[PBE] ordered Ge1.5Si1.5C (R3m), Sb atom occupying a Si lattice site (next to 3 C and 1 Si), site fraction 1/12: density of states within about 0.4 eV of the Fermi energy = 0.146 states/eV per atom
[WC] Pt6Ge2Si (P-6): density of states within about 0.4 eV of the Fermi energy = 0.211 states/eV per atom
[LDA] NbWSSe3 (P3m1), neutral vacant Nb site, 24 atoms per supercell: density of states within about 0.4 eV of the Fermi energy = 0.293 states/eV per atom
[PBE] ordered NbAs0.5P0.5 (Imm2), Si atom occupying a P lattice site, site fraction 1/9 (remark: doubtful: the average over energy may be far from the value at the Fermi level itself, and can even change the other way): density of states within about 0.4 eV of the Fermi energy = 0.328 states/eV per atom
[r2SCAN] Ti2CGe MAX phase (P63/mmc), Mo atom occupying a Ti lattice site, site fraction 1/16 (remark: doubtful: the average over energy may be far from the value at the Fermi level itself, and can even change the other way): density of states within about 0.4 eV of the Fermi energy = 0.415 states/eV per atom
[r2SCAN] TaSiC2 (P3m1), Al atom occupying a Si lattice site (site 3 of 3), 16.7% Al substitution: density of states within about 0.4 eV of the Fermi energy = 0.295 states/eV per atom
[LDA] Si3CGe2 (I-4m2), Sb atom occupying a Ge lattice site, 25% Sb substitution: density of states within about 0.4 eV of the Fermi energy = 0.214 states/eV per atom
[LAK] HfB2 (P-3m1), neutral N interstitial, 54-atom cell: density of states within about 0.4 eV of the Fermi energy = 0.110 states/eV per atom
[PBE] Pt2S2SeTe (P3m1), Br atom occupying a S lattice site (site 2 of 2), site fraction 1/8: density of states within about 0.4 eV of the Fermi energy = 0.336 states/eV per atom
[PBE+D3(BJ)] Ga3NAs2 (P3m1): density of states within about 0.4 eV of the Fermi energy = 0.097 states/eV per atom
[PBEsol] TiMoCS (P-6m2): density of states within about 0.4 eV of the Fermi energy = 0.494 states/eV per atom
[r2SCAN] TiOHCl (Pmm2): density of states within about 0.4 eV of the Fermi energy = 0.201 states/eV per atom, spin polarization ratio near the Fermi energy = 38.23 %, maximum local spin moment = 1.362 Bohr magnetons
[r2SCAN] Au4Al5Zn3 (P-42m), neutral O in an interstitial position, 24 atoms per supercell: density of states within about 0.4 eV of the Fermi energy = 0.306 states/eV per atom
[TPSS] TaP (P-6m2), -1.2% biaxial strain in the (0001) plane: density of states within about 0.4 eV of the Fermi energy = 0.161 states/eV per atom
[r2SCAN+SOC] LiRh2Si2 (P4/mbm), In atom occupying a Si lattice site, site fraction 1/12: density of states within about 0.4 eV of the Fermi energy = 0.238 states/eV per atom
[LDA] Ti4AlGeC2 (P-6m2), under -1.2% of biaxial strain in the (0001) plane (on the ordered crystal's own axes): density of states within about 0.4 eV of the Fermi energy = 0.412 states/eV per atom
[r2SCAN] ordered W0.5Mo0.5N (P-6m2), neutral vacant W site, 36 atoms per supercell: density of states within about 0.4 eV of the Fermi energy = 0.452 states/eV per atom
[PBE+D3(BJ)] NbMo3S5Se3 (P3m1), neutral Se vacancy (site 1 of 3), 36-atom cell: density of states within about 0.4 eV of the Fermi energy = 0.247 states/eV per atom
[PBE] TiNbAl6 (C2/m): density of states within about 0.4 eV of the Fermi energy = 0.317 states/eV per atom
[PBE] PdCo2IrSi8 (P2/m): density of states within about 0.4 eV of the Fermi energy = 0.267 states/eV per atom
[PBEsol] Ti4MoWNi2Si8 (Cm): density of states within about 0.4 eV of the Fermi energy = 0.445 states/eV per atom, mixing enthalpy with respect to Pm Ti2MoNiSi4 and Pm Ti2WNiSi4 = -0.300 meV/atom
[PBE] PdAu (R-3m), under +1% of biaxial strain in the (0001) plane ({111} on the underlying cubic axes) (remark: doubtful): density of states within about 0.4 eV of the Fermi energy = 0.623 states/eV per atom
[WC] YAl2 (Fd-3m), neutral Y antisite on the Al site, 24 atoms per supercell: density of states within about 0.4 eV of the Fermi energy = 0.575 states/eV per atom
[PBE] WIrO4 (Cmmm): density of states within about 0.4 eV of the Fermi energy = 0.310 states/eV per atom